| Formula | Symmetry | Method | Result |
|---|---|---|---|
| C12H8Br2O4S2 | C2/c, #15 | r²SCAN+rVV10 | electron density-of-states effective mass 7.8 mₑ; effective density of states in the conduction band at 300 K 5.5e+20 cm⁻³; splitting between the lowest and second-lowest conduction bands 0.00 eV; hole effective mass 1.6 mₑ; density of states effective mass of holes 2.1 mₑ; effective density of states in the valence band at 300 K 7.9e+19 cm⁻³ |
| RbPt2Te3 | R-3m | r²SCAN+rVV10 | electron density-of-states effective mass 0.60 mₑ; effective density of states in the conduction band at 300 K 1.2e+19 cm⁻³; splitting between the lowest and second-lowest conduction bands 0.26 eV; hole effective mass 0.65 mₑ; density of states effective mass of holes 2.7 mₑ; effective density of states in the valence band at 300 K 1.1e+20 cm⁻³ |
| Al2GaInO6 | C2/c, #15 | r2SCAN meta-GGA | electron density-of-states effective mass 0.35 mₑ; effective density of states in the conduction band at 300 K 5.3e+18 cm⁻³; splitting between the lowest and second-lowest conduction bands 2.66 eV; hole effective mass 2.3 mₑ; density of states effective mass of holes 3.0 mₑ; effective density of states in the valence band at 300 K 1.3e+20 cm⁻³ |
| AmLi3O4 | I4/mmm, #139 | r2SCAN meta-GGA | electron density-of-states effective mass 27 mₑ; effective density of states in the conduction band at 300 K 3.5e+21 cm⁻³; energy distance to the next-lowest conduction band with the same spin orientation 0.00 eV; hole effective mass 8.7 mₑ; density of states effective mass of holes 14 mₑ; effective density of states in the valence band at 300 K 1.3e+21 cm⁻³ |
| CoAs2O6 | P-31m, #162 | r²SCAN+U | electron density-of-states effective mass 0.36 mₑ; effective density of states in the conduction band at 300 K 5.4e+18 cm⁻³; energy distance to the next-lowest conduction band with the same spin orientation 0.72 eV; hole effective mass 8.4 mₑ; density of states effective mass of holes 15 mₑ; effective density of states in the valence band at 300 K 1.4e+21 cm⁻³ |
| NiInGaF6 | P312 | r²SCAN+U | electron density-of-states effective mass 4.2 mₑ; effective density of states in the conduction band at 300 K 2.1e+20 cm⁻³; energy distance to the next-lowest conduction band with the same spin orientation 0.09 eV; energy separation to the opposite-spin conduction band minimum 0.37 eV; hole effective mass 1.7 mₑ; density of states effective mass of holes 1.7 mₑ |
| TlCsSe4 | Cm, #8 | r²SCAN+rVV10 | electron density-of-states effective mass 2.0 mₑ; effective density of states in the conduction band at 300 K 6.8e+19 cm⁻³; splitting between the lowest and second-lowest conduction bands 1.74 eV; hole effective mass 1.1 mₑ; density of states effective mass of holes 4.0 mₑ; effective density of states in the valence band at 300 K 2e+20 cm⁻³ |
| LiAg2BrCl2 | Cmc21 | r²SCAN+rVV10 | electron density-of-states effective mass 0.42 mₑ; effective density of states in the conduction band at 300 K 6.7e+18 cm⁻³; splitting between the lowest and second-lowest conduction bands 2.36 eV; hole effective mass 2.8 mₑ; density of states effective mass of holes 4.2 mₑ; effective density of states in the valence band at 300 K 2.2e+20 cm⁻³ |
| Nb6Ba3Si4O26 | P-62m, #189 | r2SCAN meta-GGA | electron density-of-states effective mass 3.3 mₑ; effective density of states in the conduction band at 300 K 1.5e+20 cm⁻³; splitting between the lowest and second-lowest conduction bands 0.23 eV; hole effective mass 7.9 mₑ; density of states effective mass of holes 15 mₑ; effective density of states in the valence band at 300 K 1.4e+21 cm⁻³ |
| TiCa6O8 | Fm-3m, #225 | r2SCAN meta-GGA | electron density-of-states effective mass 4.5 mₑ; effective density of states in the conduction band at 300 K 2.4e+20 cm⁻³; splitting between the lowest and second-lowest conduction bands 0.00 eV; hole effective mass 3.2 mₑ; density of states effective mass of holes 6.1 mₑ; effective density of states in the valence band at 300 K 3.8e+20 cm⁻³ |
| SnInRbAs2 | C2/m, #12 | r²SCAN+rVV10 | electron density-of-states effective mass 0.88 mₑ; effective density of states in the conduction band at 300 K 2.1e+19 cm⁻³; splitting between the lowest and second-lowest conduction bands 0.73 eV; hole effective mass 0.22 mₑ; density of states effective mass of holes 0.96 mₑ; effective density of states in the valence band at 300 K 2.3e+19 cm⁻³ |
| Ni3Cs2S4 | P63/mmc, #194 | r²SCAN+rVV10 | electron density-of-states effective mass 5.6 mₑ; effective density of states in the conduction band at 300 K 3.3e+20 cm⁻³; splitting between the lowest and second-lowest conduction bands 0.00 eV; hole effective mass 2.6 mₑ; density of states effective mass of holes 6.8 mₑ; effective density of states in the valence band at 300 K 4.4e+20 cm⁻³ |